Formula, Space group, Case, Functional, Result
Hg2BiSbAs2, #7, 2/2 superlattice, GGA-PBEsol, mean interatomic distance between antimony and its 3 nearest neighbouring atoms 2.715 Å; mean interatomic distance between bismuth and its 3 nearest neighbouring atoms 2.823 Å
CaSb2O4, C2/m, -, GGA-PBEsol, mean interatomic distance between antimony and its 3 nearest neighbouring atoms 2.082 Å